Calculations on P substituting for one Al atom in the outermost atomic layer of Al-terminated NiAl(100) with rev-vdW-DF2 (remark: metastable, as the impurity lies lower away from the site) yield a signed vertical distance of P above the clean slab's top atoms of -0.10 angstrom, an off-center displacement of P of 0.10 angstrom, a shortest d(P–Ni) of 2.34 angstrom, a shortest d(P–Al) of 2.74 angstrom, a Bader charge on P of -0.62 e and a largest atomic displacement in the host lattice of 0.06 angstrom.